Simulation summary

With optB88-vdW, we obtain for an As-on-Se substitution (site 2 of 3) in ordered WS0.5Se1.5 (P3m1, trigonal) (substituted fraction x = 1/12) (remark: doubtful: it includes the strain energy of another functional's geometry) a substitutional energy of 1.4 eV.
With rigid-ion Morse (force field), we obtain for MgZnSnGeO6 (R3) a C44 of 55.18 GPa, a highest Gamma-point phonon wavenumber of the calculated cell of 805.7 cm⁻¹, an isotropic Poisson ratio (VRH) of 0.300, a longitudinal wave velocity of the polycrystalline aggregate of 6.765 km/s, a v_t (polycrystal) of 3.618 km/s and a Debye temperature derived from elastic moduli of 548.5 K.
Calculations on AlGaAs2 (P4/mmm) with GFN1-xTB (tight binding) yield an average volume per atom of 18 Å3/atom.
Calculations on zinc blende aluminum phosphide (F-43m, cubic) with TPSS yield a calculated minimum direct band gap of 3.540 eV. In experiments on it, the smallest direct gap is 3.62 eV (zincblende, 298 K).
Calculations on LiGaCl4 (lithium tetrachlorogallate) (C2/m, monoclinic) with DFT-LDA (remark: doubtful: it includes the strain energy of another functional's geometry) yield an enthalpy of formation of -1.5 eV/atom.
With DFT (PBE), we obtain for a Sb-on-Te substitution (site 2 of 4) in monoclinic molybdenum ditelluride (Sb doping level: 12.5%) a mean density of states in a window of roughly ±0.4 eV centred on E_F of 0.375 states/eV per atom.
Calculations on intermetallic TaNiAl2 (I-4m2, tetragonal) with EAM (force field) (remark: doubtful: it relaxed to a cell whose proportions differ from the given one's by over 8%) yield an average volume per atom of 15 Å3/atom.
Calculations on the (001) surface of LiAlO2 (P41212) (6.3 Å film) with LAK yield a calculated E_gap of 4.4 eV.
With DFT (PBEsol), we obtain for the (010) surface of IrCo5 (Cmmm) (5.3 Å film) a mean NN distance of 2.507 Å, a distance between the top and bottom atomic planes of the slab of 3.546 Å and a closest atom–atom distance of 2.507 Å.
Calculations on a neutral Ga vacancy (4-fold site) in inverse spinel magnesium gallate (Imma, orthorhombic) (relative to the pure elements, supercell of 28 atoms) with SevenNet-l3i5 (machine-learned potential) yield a defect formation enthalpy ΔH_f of 9.0 eV.
With DFT (PBE), we obtain for the (110) surface of CrFeCoSi (chromium iron cobalt silicide) (F-43m, cubic) (4.0 Å thick) a mean density of states in a window of roughly ±0.2 eV centred on E_F of 1.073 states/eV per atom, a spin polarisation of the electronic states near the Fermi level of -11.80 % and a largest local magnetic moment (spin contribution) of 2.351 μ_B.
Calculations on the (101) surface of theta-Al2Cu (I4/mcm) (9.4 Å film) with DFT (PBEsol) yield a surface energy of 1.3 J/m².
Calculations on the (010) surface of Li3Ga2AlO6 (lithium gallium aluminum oxide) (C2/m, monoclinic) (8.6 Å thick) with DFT (PBEsol) yield an IP of 5.8 eV.
Calculations on a neutral Hf-on-Ti antisite (site 1 of 2) in HfZrTi2O8 (P2) (36-atom cell, from the pure elements) with DFT (PBE) (remark: doubtful) yield a defect formation enthalpy ΔH_f of -1.1 eV.
Calculations on the (001) surface of tetragonal rutile vanadium dioxide (5.6 Å thick) with DFT (PBEsol) yield a WF of 4.8 eV. As measured, VO2 (P21/c) has a work function of 4.81 eV.
Calculations on SnSi3O8 (C2) with DFT (PBEsol) yield a Voigt–Reuss–Hill shear modulus of 23.11 GPa and an E_VRH of 41.34 GPa.